{"formula": "CoIrMnGe", "sg": "F-43m", "case": "at 6 GPa", "xc": "DFT (r2SCAN)", "atomic volume [Å3/atom]": 12.7}